Computed values

Crystal & Symmetry & System & Theory & Remark & Result \\
\hline
Si monovacancy on C11b MoSi$_2$(112) with Si termination & - & top atoms shifted to the lowest form found in the cut's own cell & r2SCAN meta-GGA & not checked against measurements; may depend on the cell's size; this form of the face wouldn't be stable in equilibrium & Vineyard hopping prefactor ν across [11$\bar{1}$] 3.9 THz; abs(ν‡), imaginary mode at the transition state, across [11$\bar{1}$] 3.1 THz \\
bare cubic TaN(100), distorted & - & surface Ta atom (bonded to 5 N, and to C of the adsorbate; 2.6 Å below the adsorbate-free surface's top heavy atom) beside reacted CF (split into C (on N and Ta) and F (on Ta)), coverage 0.65 per nm² & r2SCAN on r2SCAN+rVV10 geometries & the thin slab distorts; the surface is metastable, as it has a lower form; other products may be lower & initial-state Bader charge of Ta (no core hole) 1.46 e; final-state Bader charge of Ta, including the core-hole charge 0.94 e \\
amorphous phase of In-Ga-Zn-O with 5:1:3 cation stoichiometry & - & O atom (bonded to 3 In and 1 Zn at 2.07 to 2.26 Å), defect-free, quenched sample 6 & HSE06 on r2SCAN geometries & such values missed their lab check; a learned potential made the glass & nuclear quadrupole coupling constant C_Q of ¹⁷O 2.50 MHz \\
Si–H bond cleavage in Si(SiH$_3$)$_3$-H (Si cluster model) by H2O in aqueous solution & - & 2 further explicit waters, in pure water, direct path with no adduct & ωB97M-V/SMD//B3LYP-D4 & this method missed its lab check & gas-phase electronic component of the free-energy barrier at 25 °C 122.4 kJ mol⁻¹; implicit-solvent correction to the activation free energy at 25 °C -8.6 kJ mol⁻¹; ZPE contribution to ΔG‡ at 25 °C -3.9 kJ mol⁻¹; thermal enthalpy term ΔH‡_therm of the Gibbs energy of activation at 25 °C -5.2 kJ mol⁻¹; −TΔ‡S (25 °C) 53.2 kJ mol⁻¹ \\
iridium monosilicide & #62 & Ti impurity, rich limits set by the pure elements or spontaneous vacancies, ignoring other compounds & r2SCAN meta-GGA & this method missed its lab check; this route is in doubt & Q (V_Ir mechanism, equilibrium, Ir-rich, from the most stable site) 5.92 eV; equilibrium activation energy Q for diffusion via Ir vacancies in the Si-rich limit, measured from its lowest-energy site 3.40 eV \\
CCHCHCHCHC on Ir(100) & - & - & rev-vdW-DF2 & this method missed its lab check & formation energy (reference species: CH$_4$(g), H$_2$(g)) 5.20 eV \\
otherwise clean GaAs(110) & - & reaction CH3* + H* → CH4(g) (recombinative desorption) at two top atoms that face each other across a trough (Ga-CH3 and As-H), 1.35 nm² cell & HSE06-D3(BJ)//r2SCAN+rVV10 & r2SCAN+rVV10 missed its lab check on barriers & activation energy E$_a$ 1.17 eV; reverse reaction barrier relative to the adsorbed product state 1.93 eV \\
rocksalt-structured Al$_{0.75}$Sc$_{0.25}$N with 8.33% of its cation sites taken by Zn and 8.33% by Zr & - & stress-free, one quasi-random Al28Sc12Zr4Zn4N48 cell & DFT (PBEsol) & the same calculation in r2SCAN+rVV10 missed its lab check & total energy relative to the wurtzite structure 39.8 meV per formula unit \\
Ru2Al3 & I4/mmm & free-standing 1.21 nm diameter [110] nanowire, 37 atoms per repeat, as Al22Ru15 & RPBE on rescaled r2SCAN geometries & functionals differ widely on its moments & highest atom-resolved magnetic moment 0.65 μ_B; minimum local magnetic moment (negative if antiparallel to the largest) -0.01 μ_B; Σμ_i over all atoms in the 37-atom cell 1.08 μ_B \\
fluorinated wurtzite ZnO(10-10), with 11.9 F per nm² & - & surface Zn atom (bonded to 2 F and O, and to N of the adsorbate; 0.2 Å below the adsorbate-free surface's top heavy atom) beside intact adsorbed aniline, coverage 0.75 per nm² & r2SCAN ΔSCF on r2SCAN+rVV10 geometries & its lab check passed, but had no case like this; the surface is metastable, as it has a lower form; a bond of the surface opens & Zn 2p3/2 chemical shift referenced to the substrate's own Zn 2p3/2 line 0.74 eV; Zn 2p3/2 XPS shift due to initial-state effects, measured from the substrate's own peak 0.04 eV; final-state (screening) contribution to the Zn 2p3/2 binding energy shift from the substrate line 0.70 eV \\
gaseous Ru(acac)(CO)2 & - & name: (acetylacetonato)dicarbonylruthenium & G0W0@ωB97X-D3(BJ)//ωB97X-D3(BJ) & not checked against measurements & electron binding energy of occupied level 13, numbered downward from the highest with degenerate levels taken together 14.5 eV; electron binding energy of occupied level 14, numbered downward from the highest with degenerate levels taken together 14.7 eV; electron binding energy of occupied level 15, numbered downward from the highest with degenerate levels taken together 15.1 eV; electron binding energy of occupied level 16, numbered downward from the highest with degenerate levels taken together 15.1 eV; electron binding energy of occupied level 17, numbered downward from the highest with degenerate levels taken together 15.3 eV; electron binding energy of occupied level 18, numbered downward from the highest with degenerate levels taken together 15.4 eV \\
amorphous In-Ga-Zn oxide (In:Ga:Zn = 2:3:1) & - & O atom (of a hydroxyl; neighbours Ga at 1.91 Å (which has 4 O), In at 2.25 Å (5 O), Zn at 2.45 Å (5 O); H at 0.982 Å; 0.98 Å from the defect) at interstitial H (charge +1; as a hydroxyl; nearest metals Ga at 2.5 Å, In at 2.7 Å, In at 2.9 Å, Zn at 3.1 Å and Ga at 3.1 Å) & r2SCAN meta-GGA & such values missed their lab check; a learned potential made the glass & nuclear quadrupole coupling constant C_Q of ¹⁷O -5.34 MHz; quadrupole asymmetry parameter η 0.79 \\
(0001) slab in vacuum with 7 cation layers cleaved from bulk wurtzite ZnO (space group P6_3mc) & - & 2×2 cell, with 2 × (OH⁻ added on the positive face and H⁺ added on the negative face), doped with 1 Be for Zn per 36 Å² cell, dopants in the outermost cation layer at the polarization's positive face & r2SCAN+rVV10 & not checked against measurements; sensitive to the arrangement of H; the k-mesh can miss a band edge & ionization potential of the positively poled surface 5.26 eV; ionisation energy at the polarisation's negative face 4.69 eV; electron affinity of the positive polar surface 3.98 eV; electron affinity E$_{vac}$ − E$_C$ on the side with negative bound polarization charge 3.41 eV; calculated bandgap (counting any surface states) 1.28 eV \\
the gas-phase ion-pair formation e⁻ + SnMe2(CF3) → SnMe(CF3)⁻ + CH3⁺ + e⁻ & - & - & CCSD(T)//ωB97X-D3(BJ) & not checked against measurements & minimum energy thermochemically required for the reaction at 0 K 9.88 eV \\
substitutional C on an O site with added H near the amorphous Al$_2$O$_3$/amorphous In$_3$GaZn$_2$O$_8$ interface & - & 0.3 Å into the amorphous Al2O3 from interface 1 & HSE06 hybrid DFT & one site in one model & net magnetic moment (spin only) in charge state +4 1 μ_B; largest Hirshfeld atomic magnetic moment, on C, in charge state +4 0.30 μ_B \\
Al$_2$O$_3$/Al$_{0.25}$Ga$_{0.75}$N(0001) & - & N atom (bonded to 1 H at 1.01 Å, 1 Al at 1.90 Å and 2 Ga at 1.97 Å; bonded to the added H; 6.4 Å into the Al0.25Ga0.75N from the interface at the N face (000-1) of Al0.25Ga0.75N) at interstitial H (charge +1; 5.4 Å into the Al0.25Ga0.75N from the interface at the N face (000-1) of Al0.25Ga0.75N) in a stack & r2SCAN ΔSCF on HSE06 geometries & atoms' shifts narrowly missed their lab check; one small model of the interface; the glass has partly ordered & ΔE$_B$(N 1s) relative to the same atom in the defect-free system 1.37 eV \\
gallium silicate model compound Si(OH)$_3$-OGa(OH)$_2$(H$_2$O) undergoing Si–O cleavage by H$_3$PO$_4$ in aqueous medium & - & 3 further explicit waters, etchant at 1 mol/L, associative path & PBE0-D3(BJ)/SMD//B3LYP-D4 & this method missed its lab check; the change with temperature is unreliable; the metal has fewer neighbors than in many solids, so may react far more easily than its film; the metal may hold too few waters; forms with a further bridge, which can be much lower, were left out & log10 k (Eyring, per bond, k in s⁻¹, 80 °C, 1 M etchant) 2.5; log10 k (Eyring, per bond, k in s⁻¹, 160 °C, 1 M etchant) 2.9 \\
amorphous Ga-Zn oxide (Ga:Zn = 1:1) & - & Ga atom (bonded to 5 O; to 4 O without the defect; 2.78 Å from the defect) at interstitial H (charge +1; as a hydroxyl; nearest metals Zn at 2.2 Å, Zn at 2.5 Å, Ga at 2.7 Å, Zn at 2.7 Å and Ga at 2.8 Å) & r2SCAN meta-GGA & not checked against measurements; a learned potential made the glass; includes a lasting rearrangement of the glass; without the cell's charged background, about 0.2 eV higher per unit of positive charge; with the core hole its sign may differ & initial-state contribution to the Ga 1s binding energy shift from the average over Ga atoms in the defect-free film 0.30 eV; change in the atom's initial-state Ga 1s binding energy on introducing the defect -0.08 eV \\
monoclinic hafnia & #14 & Li in an interstitial position adjacent to Hf-site Mg, charge 0, spin 1/2, about C1 symmetry, nucleus: Mg with 6 O at 2.01 to 2.27 Å and 1 Li at 2.35 Å, part of the defect, 2.26 Å from the atom with the most spin & HSE06 hybrid DFT & this charge is never the stable one & ²⁵Mg nuclear quadrupole coupling constant 6.98 MHz; η 0.34; net unpaired spin inside the atomic Voronoi polyhedron -0.004 electrons; l = 0 projected spin population in the atom's PAW sphere -0.001 electrons; p-orbital spin population in the atom's PAW sphere -0.001 electrons \\
gas-phase protolysis W((CH3)3CN)2(N(CH3)2)2 + HCOOH → W((CH3)3CN)2(N(CH3)2)(HCOO) + HN(CH3)2 & - & - & ωB97M-V//ωB97X-D3(BJ) & - & Eckart-barrier tunneling enhancement factor at the highest saddle point at 100 °C 1; Eckart-barrier tunneling enhancement factor at the highest saddle point at 200 °C 1; Eckart-barrier tunneling enhancement factor at the highest saddle point at 300 °C 1; Eckart-barrier tunneling enhancement factor at the highest saddle point at 400 °C 1 \\
addition of one C$_2$H$_4$NO$_2$⁻ ligand to [Ru(C$_2$H$_4$NO$_2$)(H$_2$O)$_4$]⁺ in water to form neutral [Ru(C$_2$H$_4$NO$_2$)$_2$(H$_2$O)$_2$] with loss of 2 H$_2$O & - & ligand, in any protonation state: glycinate & ωB97M-V/SMD//B3LYP-D4 with no outer waters & this method missed its lab check; the method's mean absolute error on like measurements is 9.3 log units & log10 of the complex formation constant at 25 °C 15.8; ΔG° of reaction at 25 °C -89.9 kJ mol⁻¹ \\
the transition state of the gas-phase protolysis GeH2I2 + HI → GeHI3 + H2 & - & singlet path & ωB97X-D3(BJ) & - & length of the forming H–H bond 0.89 angstrom; forming-bond H-H bond order (Mayer) 0.49 \\
non-crystalline In-Zn oxide of metal composition In:Zn = 1:3 & - & Zn atom (neighbours O at 1.95, 1.99, 2.03 and 2.05 Å; nearest metal Zn at 2.94 Å; 2.12 Å from the defect) at an O vacancy (charge +2; the missing O was bonded to 1 In and 4 Zn; nearest metals Zn at 2.0 Å, Zn at 2.1 Å, Zn at 2.3 Å, In at 2.4 Å and Zn at 3.0 Å) & r2SCAN meta-GGA & such values missed their lab check; a learned potential made the glass; includes a lasting rearrangement of the glass & zinc-67 quadrupolar coupling C_Q 23.3 MHz; quadrupole asymmetry parameter η 0.51 \\
non-crystalline In-Ga oxide of metal composition In:Ga = 1:5 & - & O atom (neighbours Ga at 1.86 Å (which has 4 O), Ga at 1.87 Å (5 O), In at 2.05 Å (5 O); 3.35 Å from the defect) at an O vacancy (charge 0; the missing O was bonded to 1 In and 2 Ga; nearest metals Ga at 1.3 Å, Ga at 1.4 Å, In at 2.6 Å, Ga at 3.3 Å and In at 3.7 Å), 1 eV broadening, energy scale calibrated to ZnO's measured peak & r2SCAN with a full core hole & not checked against measurements; a learned potential made the glass & O K-edge absorption intensity at the top of peak 1 of 2 (as a cross section) 0.90 Mb; O K-edge XAS peak cross-section (peak 2 of 2) 1.00 Mb \\
the sublimation 1/4 Cu4(C6H6F9O3P)4(O2CCF3)4(s) → CuC8F12H6O5P(g) (C6H6F9O3P has SMILES FC(F)(F)COP(OCC(F)(F)F)OCC(F)(F)F) & - & molecular crystal, space group C2/c, 2 formula units per primitive cell, an ordered model of a disordered crystal & r2SCAN-D4//rev-vdW-DF2 & the same calculation in rev-vdW-DF2 missed its lab check on differences between like compounds & vibrationless sublimation energy Δ$_{sub}$E at 0 K 171.5 kJ mol⁻¹; ΔH$_{subl}$ at 298 K (est., static energy less 2RT) 166.6 kJ mol⁻¹ \\
reaction of H$_2$O$_2$ with GeF$_2$(OH)(GeH$_3$) in water to give H$_2$O and GeF$_2$(OH)(OGeH$_3$) & - & undissociated molecules at 1 mol/L in pure water, no explicit solvent & DLPNO-CCSD(T)/CBS//B3LYP-D4 plus ωB97M-V/SMD solvation & checked against only a few measurements & free-energy change ΔG from reactants to products at 25 °C -349.4 kJ mol⁻¹ \\
gallium(III) nitride & - & F in an interstitial position adjacent to a vacant Ga site, net spin 1 μB at charge -1 and 0 μB at charge -2 & HSE06 + one-dimensional multiphonon theory & the carrier changes its orbital on the way; such values missed their lab check badly, and real capture can be far faster & σ$_n$ (direct multiphonon, 300 K, q = -1) 6.8e-19 cm²; σ$_n$ (direct multiphonon, 150 K, q = -1) 9.7e-20 cm²; σ$_n$ (direct multiphonon, 450 K, q = -1) 2.2e-18 cm²; direct multiphonon rate coefficient for electron capture at T = 300 K into the defect with initial charge q = -1 1.8e-11 cm³/s; activation energy of the electron capture cross-section near 300 K, charge state -1 0.08 eV \\
decomposition of surface-bound SiH$_2$Cl$_2$ to surface-bound SiHCl$_2$ and H on Si-terminated CoSi$_2$(111) bearing a Cp precoverage of 4.0 per nm² & - & 1.49 nm² cell & RPBE//rev-vdW-DF2 & the layer has a lower arrangement that the search missed; the layer rearranges into a higher form than its reference, and a lower one may exist; the reactant is unbound in this method, so this means little & E$_a$ from the adsorbed reactant 1.77 eV \\
a Ga vacancy near the interface of HfO2 on GaN(0001) & - & 3.5 Å into the GaN from interface 1, the Ga face, (0001), of GaN against HfO2, at a site bonded to 4 N & HISS & one site in one model; the defect moves or rebonds away from this site; includes a wider rearrangement of the stack; not converged with the cell's size; an unsure charge correction; the same calculation in HSE06 missed its lab check & Hubbard U of the defect level, U_eff, with q = +3 as the middle charge state 1.00 eV \\
α-cristobalite SiO$_2$(101) with 4.9 single Si-OH groups per nm² & - & reaction O-SbCl2* + Se(SiMe3)2 → O-SbCl(Se(SiMe3))* + SiMe3Cl (ligand swap with a co-reactant; following O-H* + SbCl3 → O-SbCl2* + HCl; the grafted Sb is bonded to one O of the surface), 1.63 nm² cell & r2SCAN+rVV10 & - & transition-state Bader charge of the reacting Sb atom 1.64 e; transition-state Bader charge of the reacting Cl atom -0.70 e; transition-state Bader charge of the reacting Se atom -0.93 e; transition-state Bader charge of the reacting Si atom 2.75 e \\
pristine molybdenum (110) substrate & - & C atom (bonded to H, 2 C and Ru; one of 4 alike) of intact adsorbed (2,4-dimethylpentadienyl)(ethylcyclopentadienyl)ruthenium, coverage 0.89 per nm² & RPBE ΔSCF on r2SCAN+rVV10 geometries & its lab check passed, but had no case like this; partly dissociated, with a bond stretched by over 18%; a charge-transfer final state, so the main line may lie higher & binding energy of the C 1s photoemission line (zero at the Fermi level, calibrated using one measured line) 284.65 eV \\
gold adatom on zirconium (0001) & - & - & DFT (PBEsol) & - & minimum adatom–Zr distance at the TS of the lowest-barrier hop 2.70 angstrom; height h at the TS of the most favorable hop, above the top atom of the clean surface 1.96 angstrom; magnitude of the adatom's Hirshfeld magnetic moment (spin only) at the easiest hop's transition state 0.00 μ_B \\